{"compound": "C1 N1 Zr3", "space_group": "R-3", "method": "PET-OMat-S (machine-learned potential)", "shear modulus (Hill average) [GPa]": 94.39, "Young's modulus (Hill average) [GPa]": 240.3, "elastic constant C11 [GPa]": 296.7, "elastic constant C12 [GPa]": 117.7, "elastic constant C13 [GPa]": 109.3, "elastic constant C33 [GPa]": 324.0}
{"compound": "Mg3SbAs", "space_group": "C2/m", "method": "PET-MAD-S 1.6 (machine-learned potential)", "shear modulus (Hill average) [GPa]": 19.77, "Young's modulus (Hill average) [GPa]": 52.20, "highest zone-centre vibration of the computed cell [cm⁻¹]": 325.3, "Poisson's ratio (Hill average)": 0.321, "longitudinal speed of sound in a polycrystal [km/s]": 4.450, "transverse speed of sound in a polycrystal [km/s]": 2.287}
{"compound": "luzonite AlGa3As4", "method": "GFN1-xTB (tight binding)", "shear modulus (Hill average) [GPa]": 24.86, "Young's modulus (Hill average) [GPa]": 63.70, "energy of mixing from AlAs and GaAs in the F-43m structure [meV/atom]": -22.52, "Poisson's ratio (Hill average)": 0.281, "Vickers hardness (empirical estimate) [GPa]": 3.754, "longitudinal speed of sound in a polycrystal [km/s]": 4.143}
{"compound": "In4Te2SeS", "space_group": "Pm", "method": "MACE-MPA-0+D3(BJ) (machine-learned potential)", "shear modulus (Hill average) [GPa]": 10.83, "Young's modulus (Hill average) [GPa]": 27.83, "highest zone-centre vibration of the computed cell [cm⁻¹]": 251.0, "energy of mixing from In4Se3S and In4Te3S in the Pm structure [meV/atom]": 0.234, "Poisson's ratio (Hill average)": 0.285}